Calculated properties

pristine ruthenium (0001) substrate, surface Ru atom (bonded to 9 Ru, and to N of the adsorbate; level with the adsorbate-free surface's top heavy atom; one of 2 alike) beside the adsorbed product of the step SiMe3* → SiMe2* + Me* (earlier: SiMe3(NMe2) dissociates at its bond to NMe2), surface concentration Γ = 0.99 nm⁻² by r²SCAN+rVV10 (remark: the product may have lower forms) → shortest Ru–Ru bond length 2.58 Å, longest Ru–Ru bond length 2.76 Å, distance from surface Ru to the bonded N atom of the adsorbate 2.12 Å